crystal; space group; method; polycrystalline longitudinal sound velocity [km/s]; polycrystalline shear wave velocity [km/s]; elastic-constant Debye temperature T_D [K]
cubic CrFeSi; F-43m; DFT (PBEsol); 7.671; 4.047; 582.6
trigonal Ga6As5N; P31m; PET-MAD-S 1.6 (machine-learned potential); 5.036; 2.933; 354.4
tetragonal ordered BaMg0.5Cd0.5; P4/mmm; HSE06 hybrid DFT; 2.884; 1.781; 170.0
Pt4NiCo5; Cmmm; r2SCAN meta-GGA; 4.850; 2.489; 354.3